First-principles data

| Formula | Symmetry | Functional | Result |
|---|---|---|---|
| TiTa8Nb2 | C2/m | r²SCAN | average net Bader charge per Ti atom 0.99 e; average net Bader charge per Ta atom -0.15 e; average net Bader charge per Nb atom 0.11 e |
| RaSi6ON8 | Imm2 | r²SCAN + spin-orbit coupling | r2SCAN-calculated gap including spin-orbit effects 4.91 eV |
| Ca3Pt4Ga7 | C2/m | r²SCAN | imaginary part of the dielectric constant due to interband transitions at 0.5 eV 106; imaginary part of the dielectric constant due to interband transitions at 0.75 eV 68; imaginary part of the dielectric constant due to interband transitions at 1 eV 48; imaginary part of the dielectric constant due to interband transitions at 1.25 eV 33; imaginary part of the dielectric constant due to interband transitions at 1.5 eV 27; imaginary part of the dielectric constant due to interband transitions at 2 eV 19 |
| C32H28Br2N8O2 | P-1 | r²SCAN+rVV10 | E_above_hull 305 meV/atom; cohesion energy 4.98 eV/atom; density 1.57 g/cm³ |
| Sc5ZrAl3 | P63/mcm | r²SCAN | elastic constant C11 150 GPa; elastic constant C12 65.1 GPa; elastic constant C13 29.2 GPa; elastic constant C33 154 GPa; elastic constant C44 55.1 GPa |
| SrUO2(SeO3)2 | P-1 | r²SCAN shifted to the HSE06 gap | direct optical absorption onset E_onset at 1 μm⁻¹ 3.88 eV; theoretical E_onset − Eg 0.11 eV; direct optical absorption onset E_onset at 10 μm⁻¹ 4.43 eV; direct-transition absorption coefficient α(589 nm) 0.00 per μm; η_max of an ideal 0.5 μm thick solar cell (direct transitions only) 0.1 % |
| La4CoIr | Cmmm | r²SCAN | width of the hyperbolic region 0.00 eV; average interband ε₂ between 800 and 2500 nm 31 |
| C12H14ClN5O4 | P-1 | r²SCAN+rVV10 | electron effective mass me* at 4° from a 6.8 mₑ; conduction-band effective mass at 20° to the b direction 22 mₑ; electron effective mass at 14° from c* 44 mₑ |